compound; space group; system; theory; calculated band gap [eV]
Al2GaLaZn; I4mm; on the lattice of LaZnAl2Si; DFT-HSE06; 0.00
Ga6InP7; R3m; -; DFT-HSE06; 1.99